Formula & Case & Theory & Remark & Energy of adsorption before reaction (negative = favourable) [eV] & Overall reaction energy (isolated reactants to isolated products) [eV] & Final-state energy relative to the separated reactants (products still adsorbed) [eV] & E$_{des}$ of the gaseous product [eV] \\
\hline
(111) surface of silicon with every outermost atom terminated by a single hydrogen atom & etch step (*Si)GeHCl2 + HCl(g) → *SiH + GeHCl3(g) (HCl breaking the last Ge-Si back bond), 1.15 nm² cell & HSE06-D3(BJ)//r²SCAN+rVV10 & not checked against measurements & -0.27 & 0.20 & -0.19 & 0.39 \\